DFT (PBEsol) predicts that the band of the Si-H stretch of SiH bonded to Ge and two Si (one mode per cell) at the reacting site after the step H* + H* → H2(g) (at two bonded surface atoms (Si-H and Ge-H)) on H/Si(110) (1.3 nm² cell) (remark: the product may have lower forms) has a vibrational frequency in the harmonic approximation of 2065 1/cm.

PBEsol at r2SCAN's lattice predicts that a defect pair of a hydrogen interstitial and a hydrogen interstitial in α-quartz SiO2 (P3221) (charge 0, C2 symmetry, local vibrational mode: the only one, mainly a stretch of H-H) has a vibrational frequency in the harmonic approximation of 4252 1/cm.